Simulation summary

Cl2 adsorbed on bare β-Ga2O3(010), coverage 0.73 per nm², intact; r2SCAN+rVV10 (remark: the surface is metastable, as it has a lower form; at best metastable, as a reacted form is lower in r2SCAN+rVV10); d_min(Cl_ads-Ga_surf): 2.46 angstrom; maximum adsorption-induced Cl–Cl bond length change: 0.108 angstrom